First-principles data

LAK on r2SCAN geometries gives a Ga atom (bonded to 4 O at 1.83 to 1.86 Å) in amorphous Ga-Zn oxide (Ga:Zn = 2:1) (defect-free, quenched sample 5) (remark: such values missed their lab check; a learned potential made the glass) a ⁷¹Ga quadrupole coupling constant (C_Q) of -7.6 MHz.
r2SCAN predicts that a Ga atom (bonded to 4 O; to 5 O without the defect; 2.50 Å from the defect) at an O vacancy (charge +2; the missing O was bonded to 1 In and 2 Ga; nearest metals In at 1.9 Å, Ga at 2.5 Å, Ga at 2.6 Å, Ga at 3.0 Å and Ga at 3.3 Å) in amorphous 2:3:1 indium-gallium-zinc oxide (remark: such values missed their lab check; a learned potential made the glass) has a ⁷¹Ga quadrupole coupling constant (C_Q) of 17.6 MHz and an asymmetry η<sub>Q</sub> of the quadrupole coupling tensor of 0.42.
LAK on r2SCAN geometries gives a Ga atom (bonded to 4 O; 3.91 Å from the defect) at an O vacancy holding one H (charge -1; as H on metal; the missing O was bonded to 1 In, 2 Ga and 1 Zn; nearest metals Zn at 1.9 Å, Ga at 1.9 Å, In at 2.5 Å, Ga at 2.9 Å and Ga at 3.1 Å) in a-InGaZnO<sub>4</sub> (remark: such values missed their lab check; a learned potential made the glass; it may ionize in a larger cell; metals trap two of the electrons, and in HSE06 such forms are almost never as stable as charge +1; includes a lasting rearrangement of the glass) a ⁷¹Ga quadrupole coupling constant (C_Q) of 12.1 MHz.
r2SCAN gives a Ga atom (with a share of the trapped electrons; neighbours O at 1.86, 1.88 and 1.98 Å; nearest metal Ga at 2.38 Å; 1.7 Å from the defect) at an O vacancy with one H 3.9 Å away (charge -1; as H on metal; the missing O was bonded to 2 Ga and 2 Zn; the metals nearest to the vacant site are Ga at 1.4 Å, Ga at 1.7 Å, Ga at 2.1 Å, Ga at 3.0 Å and Ga at 3.6 Å) in amorphous Ga-Zn oxide (Ga:Zn = 5:1) (remark: such values missed their lab check; a learned potential made the glass; metals trap two of the electrons) a ⁷¹Ga quadrupole coupling constant (C_Q) of -28.2 MHz and an asymmetry η<sub>Q</sub> of the quadrupole coupling tensor of 0.74.
r2SCAN predicts that a Ga atom (bonded to 5 O; 3.69 Å from the defect) at interstitial H (charge -1; as H on metal; nearest metals Zn at 1.7 Å, Zn at 1.7 Å, Ga at 3.1 Å, Ga at 3.2 Å and Ga at 3.4 Å) in amorphous gallium-zinc oxide (1:1 Ga:Zn) (remark: such values missed their lab check; a learned potential made the glass; usually not the lowest form at this charge) has a ⁷¹Ga quadrupole coupling constant (C_Q) of -19.2 MHz and an asymmetry η<sub>Q</sub> of the quadrupole coupling tensor of 0.80.
LAK on r2SCAN geometries gives a Ga atom (bonded to 4 O; 3.53 Å from the defect) at interstitial H (charge -1; as H on metal; nearest metals Zn at 1.6 Å, Zn at 1.7 Å, Ga at 2.7 Å, Zn at 3.0 Å and Ga at 3.5 Å) in amorphous Ga-Zn oxide (Ga:Zn = 1:2) (remark: such values missed their lab check; a learned potential made the glass; usually not the lowest form at this charge; includes a lasting rearrangement of the glass) a ⁷¹Ga quadrupole coupling constant (C_Q) of -11.3 MHz.
LAK on r2SCAN geometries gives a Ga atom (bonded to 5 O; 2.85 Å from the defect) at interstitial H (charge -1; as H on metal; nearest metals Ga at 1.6 Å, Zn at 1.8 Å, Ga at 2.8 Å, Ga at 2.9 Å and In at 3.1 Å) in amorphous In-Ga-Zn oxide (In:Ga:Zn = 1:4:1) (remark: such values missed their lab check; a learned potential made the glass; usually not the lowest form at this charge; includes a lasting rearrangement of the glass) a ⁷¹Ga quadrupole coupling constant (C_Q) of 24.4 MHz.
LAK on r2SCAN geometries predicts that a Ga atom (bonded to 5 O; 3.91 Å from the defect) (the higher in coupling of 2 such) at an O vacancy holding one H (charge +1; as H on metal; the missing O was bonded to 3 Ga; nearest metals Ga at 1.7 Å, Ga at 1.9 Å, Ga at 2.8 Å, Ga at 2.9 Å and Ga at 3.2 Å) in a-Ga<sub>2</sub>O<sub>3</sub> (remark: such values missed their lab check; a learned potential made the glass) has a ⁷¹Ga quadrupole coupling constant (C_Q) of -19.4 MHz.
r2SCAN with semicore states gives a Ga atom (bonded to 5 O at 1.82 to 2.01 Å) in amorphous indium-gallium oxide (1:5 In:Ga) (quenched structure 5, no defects) (remark: such values missed their lab check; a learned potential made the glass) a ⁷¹Ga quadrupole coupling constant (C_Q) of 22.2 MHz.
HSE06 on r2SCAN geometries gives a Ga atom (bonded to 4 O; 3.01 Å from the defect) at an O vacancy holding one H (charge +1; as H on metal; the missing O was bonded to 2 Ga and 1 Zn; nearest metals Ga at 1.6 Å, Zn at 2.6 Å, Ga at 2.7 Å, Ga at 2.9 Å and Ga at 3.1 Å) in amorphous In-Ga-Zn oxide (In:Ga:Zn = 1:2:1) (remark: such values missed their lab check; a learned potential made the glass) a ⁷¹Ga quadrupole coupling constant (C_Q) of 11.6 MHz.
r2SCAN with semicore states predicts that a Ga atom (bonded to 4 O at 1.80 to 1.85 Å) in amorphous 3:1:1 indium-gallium-zinc oxide (quenched structure 5, no defects) (remark: such values missed their lab check; a learned potential made the glass) has a ⁷¹Ga quadrupole coupling constant (C_Q) of -18.4 MHz.
r2SCAN with semicore states predicts that a Ga atom (bonded to 4 O at 1.80 to 1.91 Å) in amorphous indium-gallium oxide (1:1 In:Ga) (quenched structure 8, no defects) (remark: such values missed their lab check; a learned potential made the glass; the sign means little, as η is near 1) has a ⁷¹Ga quadrupole coupling constant (C_Q) of -18.0 MHz.